At the r2SCAN+SOC level, cubic K₂NaRhF₆ (space group Fm3̄m) shows a split-off energy Δso of 0.24 eV, a valence-band spin splitting Δv of 0.00 meV, a VB spin-splitting coefficient α of 0.00 eV Å, a magnitude of the conduction-band spin splitting of 0.00 meV and a k-linear conduction-band spin-splitting coefficient of 0.00 eV Å.
At the r2SCAN+SOC level, cubic TiRuTe (space group F4̄3m) shows a split-off energy Δso of 0.15 eV, a valence-band spin splitting Δv of 0.00 meV and a magnitude of the conduction-band spin splitting of 0.00 meV.